the reaction MoF3* → MoF2* + F* on Mo(111)
functional: rev-vdW-DF2
remark: this method missed its lab check
activation barrier from the adsorbed reactant: 0.18 eV

CH$_3$C(C)CC(CH$_3$)CO(a) → CH$_3$C(C)CCCH$_3$(a) + CO(a) on the ruthenium (10$\bar{1}$1) surface
functional: optB88-vdW//rev-vdW-DF2
remark: the same calculation in rev-vdW-DF2 missed its lab check
activation barrier from the adsorbed reactant: 1.04 eV

SiH$_2$Cl$_2$(ads) → SiHCl$_2$(ads) + H(ads) on the Rh(211) surface
functional: rev-vdW-DF2
remark: this method missed its lab check; it probably has a faster way to split; the saddle is mainly another motion than the bond's breaking; further bonds break past the saddle
activation barrier from the adsorbed reactant: 0.09 eV
energy of the transition state relative to the gas-phase reactant: -0.80 eV